DFT results

compound, case, functional, remark, result
"orthorhombic antipolar HfO2 (space group No. 61, Pbca) containing erbium on 6.25% of its cation sites and charge-balancing oxygen vacancies on 1.56% of its O sites", "clamped to the polar phase's (001) plane at +2% biaxial strain, in its own lowest orientation, one quasi-random Hf30Er2O63 cell", HSE06 on r2SCAN+rVV10 geometries, not checked against measurements; 4f levels left out, computed band gap (counting any defect levels) 5.44 eV
gas-phase reaction [AlH2Me]2 → 2 AlH2Me, -, ωB97M-V//PBE0-D3(BJ), not checked against measurements, Gibbs energy of reaction at 500 K and 1 bar 51 kJ/mol; Gibbs energy of reaction at 700 K and 1 bar 16 kJ/mol
amorphous Ga2O3, "O atom (neighbours Ga at 1.83 Å (which has 4 O), Ga at 2.01 Å (5 O), Ga at 2.10 Å (5 O); 2.22 Å from the defect) at an O vacancy (charge +2; the missing O was bonded to 3 Ga; nearest metals Ga at 1.8 Å, Ga at 2.5 Å, Ga at 2.5 Å, Ga at 2.5 Å and Ga at 3.1 Å), 1 eV broadening, energy scale calibrated to ZnO's measured peak", r2SCAN with a full core hole, such values missed their lab check; a learned potential made the glass; includes a lasting rearrangement of the glass, onset of the O K-edge absorption (where the cross-section reaches 0.25 Mb) 532.16 eV; centroid of the O K-edge absorption (over 528 to 548 eV) 538.32 eV; peak energy of the O K-edge absorption (1st of 4 peaks) 533.9 eV; peak energy of the O K-edge absorption (2nd of 4 peaks) 538.2 eV; peak energy of the O K-edge absorption (3rd of 4 peaks) 540.4 eV; peak energy of the O K-edge absorption (4th of 4 peaks) 543.9 eV
2H-MoTe2, erbium at the molybdenum position, r2SCAN+rVV10 with HSE06 band edges, this method missed its lab check, highest stable charge 0.00 e
pristine α-Al2O3(1-102), "surface Al atom (bonded to 5 O, and to O of the adsorbate; 0.1 Å below the adsorbate-free surface's top heavy atom; one of 2 alike) beside intact adsorbed acetic acid, coverage 0.82 per nm²", HSE06 ΔSCF on r2SCAN+rVV10 geometries, "at best metastable, as a reacted form is lower", core-level Al 2p3/2 binding-energy shift (relative to the substrate's own line) 0.02 eV
reaction Ir(cod)(Cp)* → Ir(cyclo[CCH2CH2CHCHCH2CH2CH])(Cp)* + H* on Ir(211) precovered with 5.5 H per nm², "1.82 nm² cell, cod: 1,5-cyclooctadiene", rev-vdW-DF2, "this method missed its lab check on clean surfaces' barriers; the barrier may be far too high, as the path may not begin at the reactant's lowest pose", "energy of the transition state relative to the gas-phase reactant -1.86 eV; energy of the transition state less that on the clean surface, both relative to the gas 1.06 eV"
bare monoclinic HfO2(-111), "surface Hf atom (bonded to 6 O, and to Cl of the adsorbate; 1.3 Å below the adsorbate-free surface's top heavy atom; one of 4 alike) beside reacted SiMeCl3 (split into CH3Cl2Si (on Hf and O) and Cl (on Hf)), coverage 0.76 per nm²", r2SCAN ΔSCF on r2SCAN+rVV10 geometries, "its lab check passed, but had no case like this; other products may be lower; less sure for a transition metal in a compound", core-level Hf 4f7/2 binding-energy shift (relative to the substrate's own line) 0.14 eV; initial-state part of the Hf 4f7/2 shift (relative to the substrate's own line) 0.11 eV; final-state (screening) part of the Hf 4f7/2 shift (relative to the substrate's own line) 0.03 eV
amorphous gallium zinc oxide with an atomic Ga:Zn ratio of 1:1, "O atom (bonded to 2 Ga and 1 Zn; 3.46 Å from the defect) at interstitial H (charge -1; as a hydroxyl; nearest metals Zn at 2.4 Å, Zn at 2.5 Å, Ga at 2.6 Å, Zn at 2.7 Å and Ga at 2.9 Å)", HSE06 on r2SCAN geometries, such values missed their lab check; a learned potential made the glass; metals trap two of the electrons, quadrupole coupling C_Q of ¹⁷O 6.09 MHz